Simulation summary

Compound	Space group	Method	Average volume per atom [Å3/atom]
Hf2IrAg	#123	PBEsol	17.9